Simulation summary

HSE06 gives the N_C–V_Si pair in 4H-SiC in P63mc (4H polytype, charge -1, spin 1, on the hexagonal site of C and the quasi-cubic site of Si, about Cs symmetry, nucleus: C with 3 Si at 1.82 to 1.84 Å, with the most spin, mean of 2 alike) a ¹³C Fermi contact term a of 60.1 MHz, a ¹³C anisotropic hyperfine parameter b (A∥ = a + 2b) of 24.1 MHz, a N↑ − N↓ in the atom's Voronoi cell of 0.554 electrons, a s-orbital spin population in the atom's PAW sphere of 0.026 electrons and a p contribution to the site's PAW-sphere spin magnetisation of 0.277 electrons.